Crystal & Symmetry & Case & Functional & Strain-induced change in total energy [meV/atom] & Axial stress under uniaxial loading (tensile positive) [GPa] \\
\hline
RbMgH2F & P4/mmm, tetragonal & +2.25% [110] uniaxial strain, lateral dimensions fixed & PET-OMAD-S (machine-learned potential) & 1.785 & 1.824 \\